Compound	Space group	Case	Method	Remark	Result
Al(CH3CH(CH2)CH3)2* + CuI* → Al(CH3CH(CH2)CH3)2I* + Cu* on the Al/Cu-terminated (101) surface of θ-CuAl2	-	-	harmonic transition-state theory on rev-vdW-DF2	this method missed its lab check on barriers; only an estimate, as no saddle converged	log10 of the forward rate constant in s⁻¹ (200 °C, per site at unit coverages) 8.9; log10 of the forward rate constant in s⁻¹ (300 °C, per site at unit coverages) 9.3; log10 of the forward rate constant in s⁻¹ (400 °C, per site at unit coverages) 9.6; log10 of the backward rate constant in s⁻¹ (300 °C, per site at unit coverages) 11.7
HfSiO4	I41/amd	P on Si's site next to Ti on Hf's site, charge -3, spin 1, about C1 symmetry, nucleus: Ti with 7 O at 2.10 to 2.44 Å, part of the defect and with the most spin	DD-PBE0 on HSE06 geometries	-	net spin on the atom (in its Voronoi cell) 1.727 electrons
B4 ZnO	-	complex formed by Cu substituting for Zn and Sn substituting for Zn (Cu(Zn)–Sn(Zn)), charge +2, spin 1/2, about C1 symmetry, nucleus: Zn with 4 O at 1.93 to 2.06 Å, 3.32 Å from the atom with the most spin	DFT-HSE06	-	quadrupole coupling eQVzz/h of ⁶⁷Zn 19.6 MHz; field-gradient asymmetry η 0.38; net spin on the atom (in its Voronoi cell) 0.002 electrons; net d spin on the atom (in its PAW sphere) 0.002 electrons
ordered In0.25Al0.75P	P-43m	Ce substituting for Al (Ce(Al)), atomically ordered alloy	DFT-r2SCAN	-	distance from the Ce atom to its nearest neighbour, P (charge +1) 2.66 Å; displacement of the Ce atom from the lattice site (charge +1) 0.54 Å; distance from the Ce atom to its nearest neighbour, P (charge 0) 2.76 Å; displacement of the Ce atom from the lattice site (charge 0) 0.08 Å